r²SCAN run on C1 Ge1 O6 Sn1 in P312 finished: min. optical phonon freq. at Γ (imag. as negative) = -506.1 cm⁻¹